r2SCAN+rVV10 run on Sr3Al3N5 in P-1, (10-1) surface finished: IP = 2.59 eV
r²SCAN run on (10-14)-oriented C1 S1 Y2 surface in R-3m finished: IP = 3.67 eV
r2SCAN+rVV10 run on LaTa3O9 in Cmcm, (100) surface finished: IP = 7.50 eV
r²SCAN run on (100)-oriented rocksalt BaTe surface in Fm-3m finished: IP = 4.51 eV; vs measured: BaTe (cubic, Fm-3m): ionisation energy = 4.8 eV (298 K, photoelectric threshold)
r²SCAN run on (102)-oriented Cu1 Se2 Y1 surface in P2₁/c finished: IP = 4.90 eV
r2SCAN+rVV10 run on Li2Sn2S3 in C2/m, (110) surface finished: IP = 4.25 eV
r2SCAN+U+rVV10 run on NiGeO3 in C2/c, (110) surface finished: IP = 7.01 eV
r²SCAN run on (001)-oriented Fe2 Ge1 O5 surface in P-1 finished: IP = 6.48 eV
r2SCAN+rVV10 run on Ag4Sn3Se8 in P4132, (100) surface finished: IP = 5.36 eV
r2SCAN+rVV10 run on (010)-oriented Hg1 Te4 Zn3 surface in Pmn2₁ finished: IP = 5.31 eV
r2SCAN+rVV10 run on (010)-oriented Cd1 Cs1 Se3 Y1 surface in Cmcm finished: IP = 3.17 eV
r2SCAN+rVV10 run on Na2CuSb in Cmcm, (100) surface finished: IP = 2.56 eV